## NiAsP (P213)
r²SCAN results
quadrupole coupling size (As): 40.1 MHz
highest NQR line (As): 20.1 MHz
field gradient Vzz (P): 2.82 ×10²¹ V/m²
field gradient's asymmetry (P): 0.00